Calculated properties

According to DFT-HSE06, Sr4LaO(BO3)3 (Cm, #8) has a theoretical bandgap of 5.72 eV.

At the r²SCAN+rVV10 level, chalcopyrite copper gallium diselenide(101) shows a surface energy γ of 0.62 J/m^2.